Calculated properties

Compound & Symmetry & Theory & Calculated band gap [eV] \\
\hline
GaInSe$_3$ & No. 11 & HSE06+D3(BJ) & 1.20 \\
Nb$_2$S$_{10}$Sn$_3$ & No. 12 & HISS & 0.56 \\